First-principles data

monoclinic Ag2InS4Sc [P2/m, #10] was studied in r²SCAN, where its onset of strong absorption (10 per μm) equals 2.708 eV, its reflectance at 589 nm equals 24.89 %, its refractive index at 589 nm equals 2.989, its extinction coefficient at 589 nm equals 0.075, its refractive index at 193 nm equals 1.694 and its extinction coefficient at 193 nm equals 1.695.